Relaxed structures from a DFT study of SiH3SiH2SiH2 adsorbed on Si-terminated CoSi2(111) precovered with 0.7 iPr-dad per nm²

They can include metastable forms and reference structures, such as a clean host or a free molecule. Learned potentials proposed many of the starting structures, and made any amorphous part.

A slab (C8Co48H23N2Si99), relaxed in rev-vdW-DF2 with the first 72 atoms held:
180
Lattice="13.1029 0 0 -6.5515 11.3475 0 0 0 30" pbc="T T F"
Si 4.368 0 6
Si 10.919 0 6
Si 1.092 1.891 6
Si 7.643 1.891 6
Si -2.184 3.783 6
Si 4.368 3.783 6
Si 1.092 5.674 6
Si 7.643 5.674 6
Si -2.184 7.565 6
Si 4.368 7.565 6
Si -5.46 9.456 6
Si 1.092 9.456 6
Co 2.184 0 6.772
Co 8.735 0 6.772
Co -1.092 1.891 6.772
Co 5.46 1.891 6.772
Co 2.184 3.783 6.772
Co 8.735 3.783 6.772
Co -1.092 5.674 6.772
Co 5.459 5.674 6.772
Co -4.368 7.565 6.772
Co 2.184 7.565 6.772
Co -1.092 9.456 6.772
Co 5.459 9.456 6.772
Si 0 0 7.544
Si 6.551 0 7.544
Si 3.276 1.891 7.544
Si 9.827 1.891 7.544
Si 0 3.783 7.544
Si 6.551 3.783 7.544
Si -3.276 5.674 7.544
Si 3.276 5.674 7.544
Si 0 7.565 7.544
Si 6.551 7.565 7.544
Si -3.276 9.456 7.544
Si 3.276 9.456 7.544
Si 2.184 0 9.088
Si 8.735 0 9.088
Si -1.092 1.891 9.088
Si 5.46 1.891 9.088
Si 2.184 3.783 9.088
Si 8.735 3.783 9.088
Si -1.092 5.674 9.088
Si 5.459 5.674 9.088
Si -4.368 7.565 9.088
Si 2.184 7.565 9.088
Si -1.092 9.456 9.088
Si 5.459 9.456 9.088
Co 0 0 9.861
Co 6.551 0 9.861
Co 3.276 1.891 9.861
Co 9.827 1.891 9.861
Co 0 3.783 9.861
Co 6.551 3.783 9.861
Co -3.276 5.674 9.861
Co 3.276 5.674 9.861
Co 0 7.565 9.861
Co 6.551 7.565 9.861
Co -3.276 9.456 9.861
Co 3.276 9.456 9.861
Si 4.368 0 10.633
Si 10.919 0 10.633
Si 1.092 1.891 10.633
Si 7.643 1.891 10.633
Si -2.184 3.783 10.633
Si 4.368 3.783 10.633
Si 1.092 5.674 10.633
Si 7.643 5.674 10.633
Si -2.184 7.565 10.633
Si 4.368 7.565 10.633
Si -5.46 9.456 10.633
Si 1.092 9.456 10.633
Si 0.014 0.019 12.182
Si 6.561 0.009 12.179
Si 3.28 1.915 12.183
Si 9.829 1.888 12.178
Si -0.011 3.781 12.184
Si 6.531 3.789 12.186
Si 3.274 5.67 12.178
Si 9.805 5.677 12.185
Si 0.012 7.553 12.184
Si 6.552 7.551 12.185
Si 3.29 9.441 12.186
Si -3.272 9.459 12.176
Co 4.37 0.008 12.919
Co 7.65 1.904 12.933
Co 10.899 3.785 12.931
Co -2.179 7.569 12.922
Co -5.459 9.455 12.914
Co 1.098 9.457 12.922
Co 4.378 11.344 12.926
Co 1.104 1.919 12.964
Co 4.353 3.809 12.999
Co 1.099 5.648 12.951
Co 7.622 5.663 12.974
Co 4.38 7.539 12.958
Si 2.187 0.007 13.688
Si -1.094 1.897 13.705
Si 5.46 1.897 13.685
Si 8.725 3.783 13.748
Si -1.103 5.67 13.694
Si -4.368 7.566 13.702
Si 2.186 7.559 13.697
Si 5.469 9.45 13.701
Si -1.082 9.458 13.699
Si 2.19 11.345 13.701
Si 2.181 3.789 13.813
Si 5.461 5.674 13.813
Si 7.662 1.883 15.235
Si 10.895 3.788 15.23
Si -2.17 7.591 15.22
Si -5.442 9.463 15.215
Si 1.089 9.46 15.229
Si -2.165 11.306 15.211
Si 4.38 11.334 15.225
Si 1.107 1.898 15.276
Si 4.338 3.804 15.304
Si 1.065 5.665 15.256
Si 7.635 5.671 15.287
Si 4.361 7.559 15.267
Co 8.736 0.004 16.011
Co -1.094 1.895 16.003
Co 5.451 1.889 15.964
Co -1.112 5.686 15.992
Co -4.346 7.564 16.002
Co 2.171 7.57 15.989
Co 5.461 9.448 16.002
Co -1.081 9.454 16.015
Co -4.362 11.339 15.982
Co 8.747 3.775 16.145
Co 2.182 3.81 16.233
Co 5.477 5.688 16.217
Si 6.559 3.717 16.625
Si -0.086 3.808 16.639
Si 6.623 7.636 16.65
Si 6.548 0.003 16.669
Si 3.309 1.796 16.673
Si 9.855 1.841 16.667
Si -3.252 5.717 16.678
Si 3.18 5.747 16.738
Si 0 7.569 16.701
Si -3.272 9.461 16.697
Si 3.267 9.47 16.659
Si 6.55 11.332 16.668
N 2.812 2.871 18.077
N 4.319 5.681 18.14
H 0.948 1.968 18.333
H 4.325 7.756 18.362
Si 8.876 3.763 18.503
C 3.956 3.301 18.823
C 4.586 4.487 18.844
C 1.731 2.357 19.004
H 10.285 3.941 19.029
C 4.376 6.891 19.043
H 8.107 4.9 19.14
H 6.933 1.23 19.226
H 0.83 4.338 19.204
H 6.56 6.787 19.229
H 2.705 0.422 19.284
H 11.023 0.458 19.251
H 2.221 6.908 19.366
H 4.403 2.527 19.454
H 5.46 4.545 19.501
Si 8.163 1.886 19.785
C 1.154 3.496 19.837
C 5.671 6.994 19.845
H 2.728 10.227 19.847
C 2.203 1.198 19.883
C 3.151 6.913 19.955
Si 9.824 0.247 20.122
H 5.762 8.02 20.23
H 1.323 0.735 20.354
H 0.278 3.136 20.397
H 1.896 3.871 20.557
H 3.15 6.046 20.632
H 3.161 7.829 20.565
H 2.876 1.527 20.688
H 5.684 6.312 20.709
H 7.772 2.424 21.136
H 10.293 0.278 21.546

A slab (C8Co48H23N2Si99), relaxed in rev-vdW-DF2 with the first 72 atoms held:
180
Lattice="13.1029 0 0 -6.5515 11.3475 0 0 0 30" pbc="T T F"
Si 4.368 0 6
Si 10.919 0 6
Si 1.092 1.891 6
Si 7.643 1.891 6
Si -2.184 3.783 6
Si 4.368 3.783 6
Si 1.092 5.674 6
Si 7.643 5.674 6
Si -2.184 7.565 6
Si 4.368 7.565 6
Si -5.46 9.456 6
Si 1.092 9.456 6
Co 2.184 0 6.772
Co 8.735 0 6.772
Co -1.092 1.891 6.772
Co 5.46 1.891 6.772
Co 2.184 3.783 6.772
Co 8.735 3.783 6.772
Co -1.092 5.674 6.772
Co 5.459 5.674 6.772
Co -4.368 7.565 6.772
Co 2.184 7.565 6.772
Co -1.092 9.456 6.772
Co 5.459 9.456 6.772
Si 0 0 7.544
Si 6.551 0 7.544
Si 3.276 1.891 7.544
Si 9.827 1.891 7.544
Si 0 3.783 7.544
Si 6.551 3.783 7.544
Si -3.276 5.674 7.544
Si 3.276 5.674 7.544
Si 0 7.565 7.544
Si 6.551 7.565 7.544
Si -3.276 9.456 7.544
Si 3.276 9.456 7.544
Si 2.184 0 9.088
Si 8.735 0 9.088
Si -1.092 1.891 9.088
Si 5.46 1.891 9.088
Si 2.184 3.783 9.088
Si 8.735 3.783 9.088
Si -1.092 5.674 9.088
Si 5.459 5.674 9.088
Si -4.368 7.565 9.088
Si 2.184 7.565 9.088
Si -1.092 9.456 9.088
Si 5.459 9.456 9.088
Co 0 0 9.861
Co 6.551 0 9.861
Co 3.276 1.891 9.861
Co 9.827 1.891 9.861
Co 0 3.783 9.861
Co 6.551 3.783 9.861
Co -3.276 5.674 9.861
Co 3.276 5.674 9.861
Co 0 7.565 9.861
Co 6.551 7.565 9.861
Co -3.276 9.456 9.861
Co 3.276 9.456 9.861
Si 4.368 0 10.633
Si 10.919 0 10.633
Si 1.092 1.891 10.633
Si 7.643 1.891 10.633
Si -2.184 3.783 10.633
Si 4.368 3.783 10.633
Si 1.092 5.674 10.633
Si 7.643 5.674 10.633
Si -2.184 7.565 10.633
Si 4.368 7.565 10.633
Si -5.46 9.456 10.633
Si 1.092 9.456 10.633
Si 6.55 0.006 12.176
Si 13.096 0.001 12.178
Si 3.267 1.888 12.188
Si 9.845 1.881 12.186
Si 0.005 3.775 12.182
Si 6.55 3.785 12.177
Si -3.257 5.664 12.188
Si 3.289 5.694 12.183
Si 0 7.566 12.177
Si 6.545 7.564 12.181
Si -3.293 9.459 12.184
Si 3.28 9.474 12.188
Co 7.648 1.898 12.915
Co 4.366 3.789 12.929
Co 1.098 5.673 12.914
Co 7.649 5.67 12.92
Co -2.179 7.577 12.939
Co 1.08 9.461 12.933
Co 7.612 9.454 12.944
Co -2.18 11.34 12.936
Co 10.943 0.005 12.999
Co 1.073 1.885 12.958
Co -2.163 3.762 12.958
Co 4.379 7.591 12.965
Si 8.734 0.002 13.689
Si 5.459 1.893 13.701
Si 2.186 3.783 13.703
Si 8.746 3.778 13.701
Si -1.085 5.675 13.702
Si 5.463 5.679 13.709
Si 2.184 7.574 13.694
Si 8.736 7.559 13.687
Si -1.098 9.46 13.746
Si -4.371 11.342 13.699
Si -1.086 1.891 13.809
Si 5.457 9.464 13.809
Si 7.641 1.911 15.208
Si 4.376 3.789 15.236
Si 1.101 5.679 15.207
Si 7.649 5.661 15.219
Si -2.165 7.59 15.247
Si 7.629 9.428 15.238
Si 1.036 9.458 15.232
Si -2.161 11.34 15.243
Si 10.944 0.004 15.313
Si 1.097 1.883 15.266
Si -2.162 3.764 15.272
Si 4.367 7.584 15.279
Co 5.472 1.896 16.008
Co 2.186 3.779 16.006
Co 8.738 3.79 16.009
Co -1.098 5.694 16.003
Co 5.461 5.676 16.012
Co -4.345 7.558 15.979
Co 2.171 7.568 15.989
Co -4.345 11.336 15.99
Co 2.186 11.338 15.968
Co -1.07 1.908 16.21
Co -1.097 9.466 16.152
Co 5.484 9.476 16.221
Si 3.302 1.893 16.647
Si 6.621 7.505 16.641
Si 6.593 0.051 16.67
Si 9.752 1.903 16.659
Si 6.559 3.788 16.708
Si 0.031 3.883 16.657
Si 3.263 5.668 16.675
Si 9.824 5.673 16.666
Si 0.029 7.528 16.685
Si 3.182 9.437 16.681
Si -3.32 9.454 16.669
Si -6.433 11.298 16.73
N -0.5 0.898 18.139
N 4.37 9.55 18.072
H 1.282 1.964 18.343
H 4.568 7.489 18.341
Si -1.067 9.564 18.506
C 11.435 0.541 18.843
C 4.164 10.756 18.815
C 0.524 1.556 19.032
C 4.508 8.367 19.005
H -2.872 6.863 19.107
H 0.338 9.664 19.069
H -1.756 10.791 19.063
H -0.682 3.374 19.245
H 6.673 8.63 19.168
H 2.357 8.201 19.323
H -4.909 11.055 19.324
H 3.266 10.755 19.441
H 11.052 1.329 19.497
H 0.69 6.007 19.732
Si -1.958 7.801 19.836
C 5.796 8.471 19.815
C 1.192 0.512 19.925
C -0.041 2.713 19.85
C 3.289 8.178 19.907
H 0.796 3.319 20.225
H 3.355 7.191 20.388
H 5.954 7.54 20.379
H 1.995 0.986 20.509
H 5.741 9.305 20.532
H 0.468 0.072 20.627
H -0.618 2.368 20.722
H 3.234 8.932 20.706
Si -0.215 6.556 20.79
H -2.761 8.409 20.951
H -0.729 5.407 21.602
H 0.604 7.424 21.693

A slab (C8Co48H23N2Si99), relaxed in rev-vdW-DF2 with the first 72 atoms held:
180
Lattice="13.1029 0 0 -6.5515 11.3475 0 0 0 30" pbc="T T F"
Si 4.368 0 6
Si 10.919 0 6
Si 1.092 1.891 6
Si 7.643 1.891 6
Si -2.184 3.783 6
Si 4.368 3.783 6
Si 1.092 5.674 6
Si 7.643 5.674 6
Si -2.184 7.565 6
Si 4.368 7.565 6
Si -5.46 9.456 6
Si 1.092 9.456 6
Co 2.184 0 6.772
Co 8.735 0 6.772
Co -1.092 1.891 6.772
Co 5.46 1.891 6.772
Co 2.184 3.783 6.772
Co 8.735 3.783 6.772
Co -1.092 5.674 6.772
Co 5.459 5.674 6.772
Co -4.368 7.565 6.772
Co 2.184 7.565 6.772
Co -1.092 9.456 6.772
Co 5.459 9.456 6.772
Si 0 0 7.544
Si 6.551 0 7.544
Si 3.276 1.891 7.544
Si 9.827 1.891 7.544
Si 0 3.783 7.544
Si 6.551 3.783 7.544
Si -3.276 5.674 7.544
Si 3.276 5.674 7.544
Si 0 7.565 7.544
Si 6.551 7.565 7.544
Si -3.276 9.456 7.544
Si 3.276 9.456 7.544
Si 2.184 0 9.088
Si 8.735 0 9.088
Si -1.092 1.891 9.088
Si 5.46 1.891 9.088
Si 2.184 3.783 9.088
Si 8.735 3.783 9.088
Si -1.092 5.674 9.088
Si 5.459 5.674 9.088
Si -4.368 7.565 9.088
Si 2.184 7.565 9.088
Si -1.092 9.456 9.088
Si 5.459 9.456 9.088
Co 0 0 9.861
Co 6.551 0 9.861
Co 3.276 1.891 9.861
Co 9.827 1.891 9.861
Co 0 3.783 9.861
Co 6.551 3.783 9.861
Co -3.276 5.674 9.861
Co 3.276 5.674 9.861
Co 0 7.565 9.861
Co 6.551 7.565 9.861
Co -3.276 9.456 9.861
Co 3.276 9.456 9.861
Si 4.368 0 10.633
Si 10.919 0 10.633
Si 1.092 1.891 10.633
Si 7.643 1.891 10.633
Si -2.184 3.783 10.633
Si 4.368 3.783 10.633
Si 1.092 5.674 10.633
Si 7.643 5.674 10.633
Si -2.184 7.565 10.633
Si 4.368 7.565 10.633
Si -5.46 9.456 10.633
Si 1.092 9.456 10.633
Si 6.528 0.009 12.182
Si 3.289 1.906 12.183
Si 9.834 1.879 12.184
Si 0.02 3.773 12.182
Si 6.554 3.789 12.165
Si 3.3 5.69 12.174
Si 9.819 5.673 12.177
Si 0.002 7.564 12.175
Si 6.559 7.581 12.185
Si -3.297 9.461 12.183
Si 3.287 9.45 12.184
Si -6.546 11.345 12.177
Co 1.117 1.875 12.947
Co 7.64 1.891 12.939
Co -2.173 3.786 12.916
Co 1.107 5.674 12.936
Co 7.638 5.678 12.939
Co -2.188 7.564 12.92
Co 1.09 9.467 12.912
Co 4.336 0.005 12.96
Co 4.381 3.799 12.96
Co 4.39 7.578 12.976
Co 7.626 9.476 13.001
Co 4.382 11.327 12.956
Si -1.083 1.889 13.677
Si 5.456 1.894 13.696
Si 2.198 3.787 13.695
Si 8.741 3.781 13.68
Si -1.09 5.673 13.691
Si 5.474 5.679 13.747
Si -4.369 7.57 13.693
Si 2.188 7.575 13.681
Si -1.097 9.458 13.677
Si 2.185 11.344 13.689
Si 2.177 0.004 13.803
Si 5.456 9.453 13.81
Si 1.119 1.907 15.248
Si 7.645 1.905 15.245
Si -2.164 3.794 15.219
Si 1.063 5.677 15.228
Si 7.663 5.662 15.243
Si -2.157 7.529 15.21
Si 1.075 9.446 15.209
Si 10.933 0.001 15.26
Si 4.395 3.829 15.274
Si 4.382 7.554 15.285
Si -5.459 9.492 15.304
Si -2.208 11.327 15.268
Co 8.739 0.001 15.986
Co -1.078 1.902 15.965
Co 5.451 1.869 15.979
Co 2.183 3.804 15.991
Co 8.765 3.795 15.972
Co -1.087 5.669 16.012
Co -4.351 7.583 15.982
Co 2.177 7.554 15.968
Co -1.097 9.443 15.975
Co 5.526 5.669 16.12
Co 2.154 0.013 16.224
Co 5.441 9.451 16.2
Si 9.841 1.908 16.605
Si 3.293 1.964 16.597
Si 3.194 9.438 16.615
Si 0.012 11.319 16.62
Si -0.017 0.116 16.72
Si 6.592 3.732 16.739
Si -0.007 3.78 16.671
Si -3.269 5.689 16.662
Si 6.617 7.533 16.654
Si 0.001 7.577 16.663
Si -3.21 9.39 16.684
Si 3.18 5.674 16.753
N -3.899 10.366 18.078
N 6.025 10.519 18.169
H 4.357 0.199 18.322
H 10.791 0.233 18.329
Si 4.913 5.985 18.287
C -4.85 9.609 18.838
H 7.818 1.779 18.887
C 6.913 9.694 18.884
Si 6.995 3.032 18.969
H 4.777 7.32 18.952
C -2.918 11.061 18.998
C 4.95 11.123 19.037
H 2.359 1.475 19.19
H -0.496 1.636 19.287
H -1.707 9.265 19.282
H 3.824 9.261 19.269
H 5.114 4.989 19.387
H 7.929 6.048 19.535
H -4.409 8.836 19.475
H 6.421 8.992 19.564
C 2.929 0.78 19.827
H 5.757 2.698 19.752
C 12.097 0.882 19.906
H 9.694 4.442 19.943
C -2.138 10.083 19.879
C 4.179 10.108 19.873
Si 8.226 4.691 20.102
H 3.295 10.61 20.294
H 3.674 1.364 20.387
H -1.304 10.625 20.351
H 2.233 0.322 20.546
H 11.295 1.389 20.464
H 12.816 0.471 20.631
H -2.755 9.66 20.685
H 4.771 9.717 20.715
H 7.907 4.738 21.565
